Q: What does r2SCAN+rVV10 give for InSiI5 [P21/m]?
A: The energy of formation is -0.46 eV/atom.